Simulation summary

When SnTi2Se6 in P-31m is calculated with r2SCAN+D3(BJ), the density ρ is 5.418 g/cm³, the mean distance to the closest neighbouring atom is 2.585 angstrom, the lattice parameter a is 6.360 angstrom, the c is 6.022 angstrom and the avg. distance from Ti to its 6 NNs is 2.572 angstrom. When a Sb dopant on a P site (SbP) in CaFeIrP2 in I-4m2 (1 out of 10) is calculated with hybrid DFT (HSE06) (remark: doubtful: it relaxed to a cell whose proportions differ from the given one's by over 8%), the density of states N(E) averaged over approximately EF ± 0.4 eV is 0.222 states/eV per atom. When a Mg dopant on a Ca site (MgCa) in CaNiCu4 in P-6m2 (with 25% magnesium) is calculated with DFT-LDA, the density of states N(E) averaged over approximately EF ± 0.4 eV is 0.380 states/eV per atom. When neutral antisite Mo on the vanadium sublattice (Mo_V) in VMo2 in Cmcm (molybdenum-rich, 36 atoms/cell) is calculated with BEEF-vdW (remark: doubtful: it includes the strain energy of another functional's geometry), the E_f is 0.0 eV. We ran DFT (PBEsol) on BaLaNO in R3m and found that its orientationally averaged effective hole mass (harmonic average) is 1.065 mₑ. We ran DFT (r2SCAN) on Hf substituting for Ti (13-fold site) in Ti6FeIn2 in P-62m (1 in 18) and found that its substitution energy E_sub is 0.0 eV. When Ba2RuInO6 in Fm-3m is calculated with TM (remark: not the ground state), the maximum local spin moment is 1.922 Bohr magnetons. We ran DFT (PBEsol) on MnFeAl2 in Fm-3m and found that its calculated electronic band gap is 0.0 eV. When a Ni dopant on a Co site (NiCo) in NpCo2 in Fd-3m (1 out of 16) is calculated with DFT (PBEsol), the substitution energy E_sub is 0.0 eV. When Ga2Al6N4SbAs3 in Cm is calculated with DFT (PBEsol) (remark: doubtful: the cell and its end members may not have kept one structure), the ΔE_mix vs. Cmm2 GaAl3N2Sb2 and Cmm2 GaAl3N2As2 is 28.82 meV atom⁻¹. When Ta2NbWSi8 in P2/m is calculated with DFT (PBEsol), the density of states N(E) averaged over approximately EF ± 0.4 eV is 0.243 states/eV per atom. We ran DFT (PBEsol) on a neutral B vacancy (VB) in In2BPAs2 in Imm2 (30-site supercell, all Δμ = 0 relative to the elemental phases) and found that its E_f is -0.9 eV. When LaYO2(10-10) in R-3m (11.0 Å thin film) is calculated with r2SCAN+D3(BJ)-ATM, the WF is 2.6 eV. When ZrFe4Si2 in P42/mnm is calculated with HISS, the magnetization M is 1.6 Bohr magnetons per atom. When Cd2HgTe3 in Imm2 is calculated with DFT (r2SCAN), the formation enthalpy is -0.4 eV atom⁻¹. We ran DFT (PBEsol) on Ir4Cu3Pd in C222 and found that its B0 is 278 GPa.